Simulation summary

gallium zinc oxide (amorphous, 1 Ga per 1 Zn), O atom (bonded to 2 Ga and 1 Zn; 2.78 Å from the defect) at interstitial H (charge +1; as a hydroxyl; nearest metals Zn at 2.2 Å, Zn at 2.5 Å, Ga at 2.7 Å, Zn at 2.7 Å and Ga at 2.8 Å)
functional: HSE06 on r²SCAN geometries
remark: such values missed their lab check; a learned potential made the glass; includes a lasting rearrangement of the glass
¹⁷O QCC (C_Q): 6.53 MHz

amorphous In-Zn oxide (In:Zn = 1:3), O atom (bonded to 2 In and 2 Zn; 2.61 Å from the defect) at interstitial H (charge -1; as a hydroxyl; nearest metals Zn at 2.4 Å, Zn at 2.7 Å, Zn at 2.7 Å, In at 2.8 Å and In at 2.9 Å)
functional: LAK on r²SCAN geometries
remark: such values missed their lab check; a learned potential made the glass; it may ionize in a larger cell; metals trap two of the electrons, and in HSE06 such forms are almost never as stable as charge +1; includes a lasting rearrangement of the glass
¹⁷O QCC (C_Q): 2.62 MHz

amorphous Ga-Zn oxide (Ga:Zn = 1:2), O atom (bonded to 1 Ga and 2 Zn; 3.77 Å from the defect) at an O vacancy holding one H (charge -1; as H on metal; the missing O was bonded to 4 Zn; nearest metals Zn at 1.8 Å, Zn at 1.8 Å, Zn at 2.0 Å, Zn at 2.2 Å and Ga at 3.1 Å)
functional: LAK on r²SCAN geometries
remark: such values missed their lab check; a learned potential made the glass; it may ionize in a larger cell; metals trap two of the electrons, and in HSE06 such forms are almost never as stable as charge +1
¹⁷O QCC (C_Q): 4.67 MHz

glassy In2O3, O atom (bonded to 4 In; 3.13 Å from the defect) (the higher in coupling of 2 such) at interstitial H (charge -1; as a hydroxyl; nearest metals In at 2.5 Å, In at 2.6 Å, In at 2.7 Å, In at 2.9 Å and In at 3.0 Å)
functional: LAK on r²SCAN geometries
remark: such values missed their lab check; a learned potential made the glass; it may ionize in a larger cell; metals trap two of the electrons, and in HSE06 such forms are almost never as stable as charge +1
¹⁷O QCC (C_Q): -1.39 MHz

amorphous In-Ga-Zn-O (In:Ga:Zn = 1:2:1), O atom (bonded to 2 Ga and 1 Zn; 3.37 Å from the defect) at an O vacancy holding one H (charge -1; as H on metal; the missing O was bonded to 2 Ga and 1 Zn; nearest metals Ga at 1.4 Å, Ga at 2.1 Å, Zn at 2.6 Å, Ga at 2.9 Å and Ga at 3.1 Å)
functional: r2SCAN
remark: such values missed their lab check; a learned potential made the glass; it may ionize in a larger cell; metals trap two of the electrons, and in HSE06 such forms are almost never as stable as charge +1
¹⁷O QCC (C_Q): 5.56 MHz
electric field gradient asymmetry parameter: 0.48

amorphous InGaZnO4 of low density (5.24 g/cm³), O atom (bonded to 1 Ga and 2 Zn; 2.98 Å from the defect) at an O vacancy (charge +2; the missing O was bonded to 1 In, 1 Ga and 1 Zn; nearest metals Ga at 2.4 Å, In at 2.5 Å, Zn at 2.6 Å, Ga at 2.8 Å and Zn at 3.3 Å)
functional: LAK on r²SCAN geometries
remark: such values missed their lab check; a learned potential made the glass; the sign means little, as η is near 1
¹⁷O QCC (C_Q): 3.34 MHz

indium gallium oxide (amorphous, 1 In per 5 Ga), O atom (bonded to 3 Ga; 3.32 Å from the defect) at interstitial H (charge +1; as a hydroxyl; nearest metals Ga at 2.3 Å, Ga at 2.5 Å, Ga at 2.6 Å, Ga at 2.7 Å and Ga at 2.9 Å)
functional: HSE06 on r²SCAN geometries
remark: such values missed their lab check; a learned potential made the glass
¹⁷O QCC (C_Q): 5.11 MHz

amorphous In-Ga-Zn-O (In:Ga:Zn = 1:4:1), O atom (bonded to 1 In, 1 Ga and 1 Zn; to 1 In, 2 Ga and 1 Zn without the defect; 3.88 Å from the defect) at interstitial H (charge -1; as H on metal; nearest metals In at 1.9 Å, In at 2.1 Å, Ga at 2.8 Å, In at 3.0 Å and Ga at 3.0 Å)
functional: LAK on r²SCAN geometries
remark: such values missed their lab check; a learned potential made the glass; usually not the lowest form at this charge; the sign means little, as η is near 1
¹⁷O QCC (C_Q): -4.45 MHz